First-principles data

According to PET-OMat-S (machine-learned potential), tetragonal Ti$_{3}$Zn$_{2}$Al (space group P4/mmm, tetragonal) has a formation energy from the elements of -0.3 eV/atom.

According to MS-PBEl, orthorhombic Ti$_{4}$C$_{3}$Si (space group Pmm2, orthorhombic) has a formation energy from the elements of -0.3 eV/atom.

According to OFR2, trigonal SnHg$_{5}$Se$_{5}$Te (space group P3m1, trigonal) (remark: doubtful: it includes the strain energy of another functional's geometry) has a formation energy from the elements of -0.2 eV/atom.

At the rVV10 level, tetragonal BaRh$_{2}$Sb$_{2}$ (space group I4/mmm, tetragonal) shows a formation energy from the elements of -0.6 eV/atom.